[r²SCAN+D3(BJ)-ATM] ScPtZn intermetallic (P-62m): average DOS within approximately ±0.4 eV of the Fermi level = 0.646 states/eV per atom
[r2SCAN] Mg3Zr intermetallic (P4/mmm), neutral Zr vacancy defect, 48 atoms/cell: average DOS within approximately ±0.4 eV of the Fermi level = 0.614 states/eV per atom
[SCAN] α-WP2, Sc-for-W substitution, 25% Sc doping (remark: doubtful: the average over energy may be far from the value at the Fermi level itself, and can even change the other way): average DOS within approximately ±0.4 eV of the Fermi level = 0.272 states/eV per atom
[PBEsol] MoCo6Al intermetallic (P-6m2), neutral Co vacancy defect (site 2 of 2), 24 atoms/cell: average DOS within approximately ±0.4 eV of the Fermi level = 1.284 states/eV per atom, degree of spin polarisation around E_F = -32.99 %, total spin moment per cell = 13.01 Bohr magnetons, maximum spin magnetic moment on a single atom = 0.979 Bohr magnetons
[TASK] BaPt2As2 (I4/mmm): average DOS within approximately ±0.4 eV of the Fermi level = 0.366 states/eV per atom
[r²SCAN-L] CsAgCl3 (cesium silver chloride) (I4/mmm), neutral Ag vacancy defect (6-fold site), 40 atoms/cell: average DOS within approximately ±0.4 eV of the Fermi level = 0.284 states/eV per atom
[r2SCAN] Pd4Al intermetallic (P213), Ni-for-Pd substitution (site 1 of 2), 6.25% Ni doping: average DOS within approximately ±0.4 eV of the Fermi level = 0.670 states/eV per atom
[SCAN] PdTe (R3m): average DOS within approximately ±0.4 eV of the Fermi level = 0.456 states/eV per atom
[HSE06] Zr2Pd9Zn intermetallic (P4/mmm): average DOS within approximately ±0.4 eV of the Fermi level = 0.276 states/eV per atom
[HSE03] La8SiSb5 (I-4), neutral interstitial La, 28 atoms/cell: average DOS within approximately ±0.4 eV of the Fermi level = 0.751 states/eV per atom
[r²SCAN+SOC] MgLaRu2Ge2 (magnesium lanthanum ruthenium germanide) (P4mm): average DOS within approximately ±0.4 eV of the Fermi level = 0.391 states/eV per atom
[optB88-vdW] NiTe (R3m): average DOS within approximately ±0.4 eV of the Fermi level = 0.568 states/eV per atom
[r2SCAN] NbCo3Ni3Al intermetallic (Amm2), Sn-for-Al substitution, 1 of 4 replaced: average DOS within approximately ±0.4 eV of the Fermi level = 0.716 states/eV per atom, degree of spin polarisation around E_F = -42.13 %, total spin moment per cell = 15.29 Bohr magnetons, maximum spin magnetic moment on a single atom = 1.462 Bohr magnetons
[optPBE-vdW] HfZr2Se3Te3 (P3m1), S-for-Te substitution (site 3 of 3), 1 of 12 replaced: average DOS within approximately ±0.4 eV of the Fermi level = 0.238 states/eV per atom
[PBEsol] Mg2Ga5 intermetallic (I4/mmm), neutral Ga vacancy defect (9-fold site), 28 atoms/cell: average DOS within approximately ±0.4 eV of the Fermi level = 0.342 states/eV per atom
[r2SCAN] CaLa2Cu3 intermetallic (P4/mmm), Sr-for-La substitution, 1 of 8 replaced: average DOS within approximately ±0.4 eV of the Fermi level = 0.745 states/eV per atom
[r²SCAN+rVV10] α-Pt2Si, Sn-for-Pt substitution, 1 of 16 replaced: average DOS within approximately ±0.4 eV of the Fermi level = 0.351 states/eV per atom
[LDA] YAgIn5 intermetallic (P4/mmm): average DOS within approximately ±0.4 eV of the Fermi level = 0.438 states/eV per atom
[r2SCAN] Hf2GeSb (P63/mmc), neutral Ge vacancy defect, 32 atoms/cell: average DOS within approximately ±0.4 eV of the Fermi level = 0.477 states/eV per atom
[MN15-L] Mg14CuBi intermetallic (P-6m2): average DOS within approximately ±0.4 eV of the Fermi level = 0.345 states/eV per atom
[r²SCAN+SOC] Nb2MoRu4Ag (P4/mmm), neutral Ag vacancy, 32-atom cell: average DOS within approximately ±0.4 eV of the Fermi level = 0.699 states/eV per atom
[HISS+SOC] Zr2Ta2MoC5 (zirconium tantalum molybdenum carbide) (Cm), B-for-C substitution (next to 6 Ta), 1 of 15 replaced: average DOS within approximately ±0.4 eV of the Fermi level = 0.217 states/eV per atom
[HSE06] Au13In3 intermetallic (P-6m2), Cd-for-In substitution (site 1 of 2), 1 of 6 replaced: average DOS within approximately ±0.4 eV of the Fermi level = 0.240 states/eV per atom
[PBEsol] LaIr2GeP (Cmme), Pb-for-Ge substitution, 1 of 6 replaced: average DOS within approximately ±0.4 eV of the Fermi level = 0.531 states/eV per atom